Calculated properties

HSE predicts that the (10-10) wurtzite mercury telluride surface (space group P6_3mc, No. 186) (d_slab = 12.0 Å) has a calculated energy band gap of 0.99 eV. When bulk HgTe (phase not stated) is measured, the band gap is 0.0 eV (zero-gap material).
r²SCAN gives a neutral Al-on-Mo antisite in MoFe2Al (space group I4/mmm) (32-atom cell, from the pure elements) a formation enthalpy of -0.26 eV.
GGA-PBE predicts that the (0 0 1) Ti2Ag surface (space group I4/mmm, No. 139) (d_slab = 11.8 Å) has a work function Φ of 3.27 eV.
GGA-PBEsol predicts that cobalt substituting for aluminum in γ-lithium aluminate (site fraction 1/8) has a ΔE_sub of 6.31 eV.
DFT-LDA gives a two-dimensional crystal of SnPt2S2Te2Se2 a VBM depth below vacuum of 5.75 eV.
GGA-PBE predicts that W2MoS3Se3 (space group Cm, No. 8) has an orientationally averaged effective hole mass (harmonic average) of 0.767 mₑ.
PBE+D3(BJ) gives Ti2Cl3IBr2 (space group Pm, No. 6) a mass density of 3.776 g/cc, a nearest-neighbor distance averaged over all atoms of 2.486 Å, a unit cell dimension a of 6.287 Å, a lattice constant b of 5.822 Å, a lattice parameter c of 6.594 Å and a conventional unit cell angle β of 117.0 degrees.
DFT-LDA predicts that a neutral missing selenium atom (next to 1 Mg and 3 Zn) in ordered Mg0.5Zn0.5Se (space group P3m1, No. 156) (relative to the pure elements, supercell of 36 atoms) (remark: doubtful: it includes the strain energy of another functional's geometry) has a formation enthalpy of 4.02 eV.
HSE06@PBE gives GaN (gallium nitride) (space group P6_3mc, No. 186) (ε_biaxial = +4.5%, strain plane (0001)) a calculated maximum gap around the Fermi energy of 2.248 eV and a calculated HOMO-LUMO gap of 2.248 eV. In the lab, unstrained GaN (wurtzite, P63mc) shows a band gap of 3.39 eV (298 K).
DFT-LDA predicts that the (11-20) face of Ca2N (dicalcium nitride) (space group R-3m, No. 166) (d_slab = 5.3 Å) has a density of states within about 0.2 eV of the Fermi energy of 0.629 states/eV per atom.
GGA-PBEsol predicts that ordered SnS1.25Se0.75 (space group R3m, No. 160) has an enthalpy of formation of -0.40 eV atom⁻¹.
rigid-ion Morse (force field) gives MgZnO2 (space group Pmc21) a cell volume per atom of 11.8 Å3/atom.
PBE0+D3(BJ) predicts that In4Ga4As3P5 (space group Amm2, No. 38) has a calculated energy band gap of 2.00 eV.
GGA-PBEsol gives antimony substituting for silicon (next to 3 Ge and 1 Si) in ordered Ge0.4Si0.6 (space group P-1, No. 2) (site fraction 1/18) a calculated maximum gap around the Fermi energy of 0.309 eV and a calculated HOMO-LUMO gap of 0.000 eV.
GGA-PBEsol gives the (1 1 0) rocksalt cesium fluoride surface (space group Fm-3m, No. 225) (d_slab = 10.5 Å) an electron affinity of 0.80 eV.
PW91 predicts that the (001) surface of beta-SbO2 (space group C2/c) (3.9 Å film) has a work function Φ of 5.88 eV.